DFT results

Ni3Au2Ag3Sn4 in P2/m by GGA-PBE -> lattice constant a 6.311 Å, lattice constant b 4.236 Å, lattice constant c 8.433 Å, density 10.32 g/cm³, mean distance to the nearest neighbour 2.674 Å, β of the conventional cell 102.3 °
RhCo2 (10-10) in P-3m1, 6.8-Å-thick slab by GGA-PBE -> mean distance to the nearest neighbour 2.430 Å, distance between the film's outermost nuclei 5.504 Å, shortest distance between two atoms 2.334 Å
L12 Au3Ag in Pm-3m, (111) surface, 9.4 Å film by GGA-PBEsol -> surface energy 1.03 J/m2
TiNbSi4 in F222 by LDA -> theoretical band gap 0.00 eV